Computed values

compound, space group, case, functional, calculated VBM–CBM gap [eV]
SmNi2B2C(100) slab, I4/mmm, 5.4 Å thick layer, HSE, 0.00